DFT results

Task: estimate the DFT (r2SCAN) result for CoRuGa2 (space group P4/mmm, tetragonal).
Answer: shear modulus 104 GPa, elastic modulus (E) 266 GPa, ν 0.27, crystal density 9.77 g/cc, hydrostatic bulk modulus 194 GPa and elastic anisotropy index Aᵁ 0.15

Task: estimate the r2SCAN+U result for InTiF4 (space group C2/c, monoclinic).
Answer: shear modulus 20.3 GPa, elastic modulus (E) 50.3 GPa, ν 0.24, crystal density 4.33 g/cc, hydrostatic bulk modulus 31.7 GPa and elastic anisotropy index Aᵁ 1.8

Task: estimate the r2SCAN+U result for SrCeI4 (space group C2/c, monoclinic).
Answer: shear modulus 12.1 GPa, elastic modulus (E) 30.6 GPa, ν 0.27, crystal density 5.08 g/cc, hydrostatic bulk modulus 21.9 GPa and elastic anisotropy index Aᵁ 0.74

Q: What does DFT (r2SCAN) give for LaRhSiN (space group P4/nmm)?
A: The shear modulus is 79.0 GPa, the elastic modulus (E) is 203 GPa, the ν is 0.29, the crystal density is 7.17 g/cc, the hydrostatic bulk modulus is 158 GPa and the elastic anisotropy index Aᵁ is 0.22.

Task: estimate the DFT (r2SCAN) result for La4IrAg (space group F-43m, cubic).
Answer: shear modulus 6.0 GPa, elastic modulus (E) 17.2 GPa, ν 0.44, crystal density 7.98 g/cc, hydrostatic bulk modulus 51.2 GPa and elastic anisotropy index Aᵁ 9.7

Task: estimate the DFT (r2SCAN) result for ScAu4Zn2Al (space group R-3m).
Answer: shear modulus 27.0 GPa, elastic modulus (E) 75.1 GPa, ν 0.39, crystal density 12.3 g/cc, hydrostatic bulk modulus 112 GPa and elastic anisotropy index Aᵁ 1.1

Q: What does r2SCAN+rVV10 give for Sr5CaSe6 (space group C2/m)?
A: The shear modulus is 31.6 GPa, the elastic modulus (E) is 77.7 GPa, the ν is 0.23, the crystal density is 4.45 g/cc, the hydrostatic bulk modulus is 47.7 GPa and the elastic anisotropy index Aᵁ is 0.63.

Task: estimate the DFT (r2SCAN) result for verneite (Na2Ca3Al2F14).
Answer: shear modulus 29.2 GPa, elastic modulus (E) 75.9 GPa, ν 0.30, crystal density 3.04 g/cc, hydrostatic bulk modulus 62.4 GPa and elastic anisotropy index Aᵁ 0.09
In the lab, it shows a density of 2.974 g/cm³ (verneite, from unit cell and empirical formula of natural sample, X-ray density).